Computed values

| compound | symmetry | system | method | computed electronic band gap [eV] | experiment |
|---|---|---|---|---|---|
| CS2 | C2/c | - | M06-SX | 3.96 | - |
| Cu2AuZr | Pmm2 | at the lattice parameters of ZrAuAg2 | optB88-vdW | 0.00 | - |
| InHfTaC | P-3m1 | at the lattice parameters of TaNbInC | WC | 0.00 | - |
| GaInSc2O6 | P-3m1 | under 1.5 GPa pressure | HSE | 3.85 | - |
| Al5InAsSb5 | P3m1 | under 6 GPa pressure | B1WC | 1.64 | - |
| RuLaAs2 | R-3m | - | HSE | 0.00 | - |
| ordered Li3Sb0.75As0.25 | Pm-3m | - | HSE | 1.27 | - |
| rock-salt SrS | Fm-3m | +0.8% uniaxial strain along [111] | mBEEF | 3.34 | unstrained SrS (Fm-3m): band gap 4.1 eV (298 K) |
| PdIrZr6 | I4/mmm | - | r²SCAN+SOC | 0.00 | - |
| HgSr2Ge | Fm-3m | - | HSE | 0.30 | - |
| TiIrAl4 | Cmmm | - | r²SCAN+SOC | 0.00 | - |
| Al2B3N5 | R3m | - | LAK | 3.79 | - |